compound; symmetry; theory; cell volume per atom [Å3/atom]
Ba2LaReO6; #2; DFT (r2SCAN); 15.8